Calculated properties

At the r2SCAN+D3(BJ)-ATM level, Zr5NbC5 (C2/m) shows an electronic DOS in a window of about ±0.4 eV centered on the Fermi energy of 0.315 states/eV per atom.
According to DFT-PBEsol, a neutral gallium vacancy (Vac_Ga) (site 2 of 2) in VFe4Ga3 (I4/mmm) (32-atom host supercell) has an electronic DOS in a window of about ±0.4 eV centered on the Fermi energy of 0.874 states/eV per atom, a spin polarization near EF of -34.11 %, a M_tot per cell of 8.537 Bohr magnetons and a max. atomic spin moment ms of 1.604 Bohr magnetons.
At the r2SCAN+rVV10+SOC level, Sn substituting for Al (8-fold site) in ScCu4ZnAl2 (P4/mmm) (1 in 8) shows an electronic DOS in a window of about ±0.4 eV centered on the Fermi energy of 0.358 states/eV per atom.
According to rVV10, gallium replacing ruthenium (GaRu) in NbRu2Al (Fm-3m) (1 in every 16 substituted) has an electronic DOS in a window of about ±0.4 eV centered on the Fermi energy of 0.355 states/eV per atom.